Formula & Symmetry & System & Method & Remark & Result \\
\hline
Sc$_5$Pd$_4$Zn & #123 & (110) face, thickness t = 6.9 Å & r2SCAN meta-GGA & - & mean nearest-neighbour distance 2.766 angstrom; geometric slab thickness excluding atomic radii 4.728 angstrom; minimum interatomic distance 2.671 angstrom \\
AlB$_2$N$_3$ & #6 & sulfur substitutional on nitrogen (site 4 of 6), 1 of 36 replaced & r2SCAN+D3(BJ)-ATM & doubtful: the cell isn't fully relaxed & substitutional energy 4.70 eV \\
InAu2Sb & P-6m2 & - & MACE-MPA-0 (machine-learned potential) & - & Hill shear modulus 13.92 GPa; polycrystalline Young's modulus (Hill) 39.34 GPa; C$_{11}$ 85.21 GPa; C$_{12}$ 70.32 GPa; C$_{13}$ 61.17 GPa; C$_{33}$ 129.0 GPa \\
UWC2 & Pnma & (001) surface, 11.0 Å film & PBEsol+SOC & - & work function Φ 4.85 eV \\
calcium metavanadate & #12 & - & TPSSh & - & calculated widest DOS gap near the Fermi level E$_F$ 3.903 eV; calculated HOMO-LUMO gap 3.903 eV \\
UNi$_2$Sn & #225 & neutral tin-site vacancy, 32-atom supercell, elemental reference states & DFT-LDA & doubtful: it includes the strain energy of another functional's geometry & formation enthalpy 3.62 eV \\
Ir$_8$Co & #139 & (100) face, thickness t = 4.0 Å & LDA+SOC & - & density of states N(E) averaged over approximately E$_F$ ± 0.2 eV 1.392 states/eV per atom; largest on-site spin moment 1.339 Bohr magnetons; max. abs. orbital moment on a single atom 0.048 Bohr magnetons \\
Co2Ni2InSb & P-6m2 & (11-20) surface, 4.2 Å film & DFT (PBEsol) & not the ground state & net magnetic moment μ 0.59 μB per atom \\
tetragonal potassium borohydride & - & (100) face, thickness t = 11.6 Å & HSE06 hybrid DFT & - & CBM depth below vacuum 0.90 eV \\
Ta5WMo6 & Immm & - & DFT (PBEsol) & - & density of states N(E) averaged over approximately E$_F$ ± 0.4 eV 0.598 states/eV per atom \\
NbPtGe & #62 & (010) face, thickness t = 5.9 Å & r2SCAN meta-GGA & - & density of states N(E) averaged over approximately E$_F$ ± 0.2 eV 0.695 states/eV per atom \\
NaBaAgSnSe4 & I-4 & (100) surface, 14.8 Å film & optB88-vdW & - & ionization energy 5.63 eV \\